Computed values

the intermediate in the aqueous cleavage of the Si-Cl bond of SiH3-Cl by water (3 further explicit waters, in pure water, associative path; at this point: adduct) was studied in ωB97M-V/SMD//B3LYP-D4, where its Wiberg index of the scissile Si–Cl bond to the leaving group equals 0.53, its IAO charge on the central Si atom equals 0.87 e, its net atomic charge of the leaving Cl from IAO population analysis equals -0.61 e and its WBI(Si–O, new bond) equals 0.38.
the first transition state in the aqueous cleavage of the Si-Cl bond of SiCl(OH)2-Cl by F⁻ (3 further explicit waters, etchant at 1 mol/L, associative path; at this point: Si-F forms) was studied in ωB97M-V/SMD//B3LYP-D4, where its Wiberg index of the scissile Si–Cl bond to the leaving group equals 0.81, its IAO charge on the central Si atom equals 1.60 e, its net atomic charge of the leaving Cl from IAO population analysis equals -0.38 e and its Wiberg bond index of the forming Si–F bond equals 0.16.
the intermediate in the aqueous cleavage of the Si-Cl bond of Si(OSiH3)3-Cl (a cluster model of SiO2 with leftover Cl) by acid hydrolysis with H3O⁺ (3 further explicit waters, etchant at 1 mol/L, associative path; at this point: adduct) was studied in ωB97M-V/SMD//B3LYP-D4, where its Wiberg index of the scissile Si–Cl bond to the leaving group equals 0.55, its IAO charge on the central Si atom equals 1.79 e and its net atomic charge of the leaving Cl from IAO population analysis equals -0.50 e.
Within ωB97M-V/SMD//B3LYP-D4, the first transition state in the aqueous cleavage of the Si-Cl bond of SiCl(OH)2-Cl by acid hydrolysis with H3O⁺ (3 further explicit waters, etchant at 1 mol/L, associative path; at this point: Si-O forms) is found to have a Wiberg index of the scissile Si–Cl bond to the leaving group of 0.84, an IAO charge on the central Si atom of 1.59 e, a net atomic charge of the leaving Cl from IAO population analysis of -0.36 e and a Wiberg bond index of the forming Si–O bond of 0.21.
the second transition state in the aqueous cleavage of the Si-Cl bond of SiCl2(OH)-Cl by F⁻ (3 further explicit waters, etchant at 1 mol/L, associative path; at this point: Si-Cl breaks) was studied in ωB97M-V/SMD//B3LYP-D4, where its Wiberg index of the scissile Si–Cl bond to the leaving group equals 0.41, its IAO charge on the central Si atom equals 1.56 e and its net atomic charge of the leaving Cl from IAO population analysis equals -0.61 e.
the first transition state in the aqueous cleavage of the Si-Cl bond of Si(OSiH3)2(OH)-Cl (a cluster model of SiO2 with leftover Cl) by F⁻ (3 further explicit waters, etchant at 1 mol/L, associative path; at this point: Si-F forms) was studied in ωB97M-V/SMD//B3LYP-D4, where its Wiberg index of the scissile Si–Cl bond to the leaving group equals 0.73, its IAO charge on the central Si atom equals 1.77 e, its net atomic charge of the leaving Cl from IAO population analysis equals -0.45 e and its Wiberg bond index of the forming Si–F bond equals 0.17.
Within ωB97M-V/SMD//B3LYP-D4, the intermediate in the aqueous cleavage of the Si-Cl bond of Si(OSiH3)3-Cl (a cluster model of SiO2 with leftover Cl) by F⁻ (3 further explicit waters, etchant at 1 mol/L, associative path; at this point: adduct) is found to have a Wiberg index of the scissile Si–Cl bond to the leaving group of 0.47, an IAO charge on the central Si atom of 1.82 e, a net atomic charge of the leaving Cl from IAO population analysis of -0.60 e and a WBI(Si–F, new bond) of 0.47.